Relaxed structures from a DFT study of the aqueous oxidation of the Ge-Si bond of Ge(GeH3)(SiH3)(OH)-SiH3 (a cluster model of SiGe) by HO2⁻; 3 further explicit waters, multistep oxidation

They can include metastable forms and fragments. Learned potentials proposed many of the starting structures.

An intermediate (2 Ge, 17 H, 6 O and 2 Si atoms, charge -1, singlet), relaxed in B3LYP-D4 in a continuum of water:
27
pbc="F F F"
O -0.832 -0.046 -0.05
Ge -1.847 -1.695 0.374
Si -3.75 -0.477 1.367
Ge -0.769 -1.89 2.639
Si 2.603 -1.485 0.128
O 0.754 -0.068 -3.073
O -0.509 0.587 -2.837
O 2.284 2.337 -0.67
O 1.602 -0.307 -0.45
O 0.392 3.076 -2.486
H 2.181 2.738 0.206
H -4.599 0.195 0.329
H -3.433 0.614 2.346
H -4.693 -1.393 2.088
H -0.43 -0.541 3.346
H -1.642 -2.667 3.671
H 0.586 -2.662 2.649
H 1.987 -2.828 -0.016
H 2.928 -1.261 1.559
H 3.854 -1.427 -0.666
H -0.24 1.549 -2.75
H -0.995 0.183 -0.987
H 1.112 -0.202 -2.157
H 0.577 -0.241 -0.178
H 1.072 2.888 -1.787
H -0.264 3.645 -2.055
H 2.073 1.38 -0.541
